ordered HfCuSn0.5Si0.5As0.5P0.5 (space group No. 24) / SevenNet-0 (machine-learned potential) / heat of formation: -0.5 eV/atom